With r2SCAN, we obtain for MnZnSrSe$_3$ in Cmcm a band gap pressure coefficient of -36.3 meV/GPa, a calculated bandgap volume deformation potential α$_V$ of 1.47 eV, a calculated volume deformation potential of the minimum direct band gap of 1.47 eV, a d ln M/d ln V of 0.08 and a bulk modulus of 40.5 GPa. Calculations on NaZnMoO$_5$H in Pnma with r2SCAN yield a band gap pressure coefficient of -66.8 meV/GPa, a calculated bandgap volume deformation potential α$_V$ of 4.13 eV, a calculated volume deformation potential of the minimum direct band gap of 4.61 eV and a bulk modulus of 61.9 GPa. With r²SCAN+U, we obtain for Ca2CrRuO6 in P21/c a band gap pressure coefficient of -7.6 meV/GPa, a calculated bandgap volume deformation potential α$_V$ of 1.41 eV, a calculated volume deformation potential of the minimum direct band gap of 1.40 eV, a d ln M/d ln V of 0.47 and a bulk modulus of 185 GPa. With r²SCAN+rVV10, we obtain for C7H7CoNO6 in C2/c a band gap pressure coefficient of -131 meV/GPa, a calculated bandgap volume deformation potential α$_V$ of 3.13 eV, a calculated volume deformation potential of the minimum direct band gap of 3.10 eV, a d ln M/d ln V of -0.06 and a bulk modulus of 23.9 GPa. Calculations on Ni$_2$SrF$_6$ in P$\bar{3}$1m with r²SCAN+U yield a band gap pressure coefficient of 6.3 meV/GPa, a calculated bandgap volume deformation potential α$_V$ of -0.49 eV, a calculated volume deformation potential of the minimum direct band gap of -0.49 eV, a d ln M/d ln V of -0.01 and a bulk modulus of 77.9 GPa. With r2SCAN, we obtain for Bi$_2$CeLi$_3$ in P$\bar{3}$m1 a band gap pressure coefficient of -46.3 meV/GPa, a calculated bandgap volume deformation potential α$_V$ of 1.80 eV, a calculated volume deformation potential of the minimum direct band gap of 3.35 eV, a d ln M/d ln V of 0.19 and a bulk modulus of 38.9 GPa. With r²SCAN+rVV10, we obtain for CuAu-ordered copper indium ditelluride a band gap pressure coefficient of 63.5 meV/GPa, a calculated bandgap volume deformation potential α$_V$ of -3.33 eV, a calculated volume deformation potential of the minimum direct band gap of -3.33 eV and a bulk modulus of 52.4 GPa. Experiment gives CuInTe2 (chalcopyrite, I-42d) a bulk modulus of 45.4 GPa. With r²SCAN+rVV10, we obtain for cadmium phosphinate in C2/c a band gap pressure coefficient of 1.3 meV/GPa, a calculated bandgap volume deformation potential α$_V$ of -0.03 eV, a calculated volume deformation potential of the minimum direct band gap of -0.01 eV and a bulk modulus of 23.9 GPa.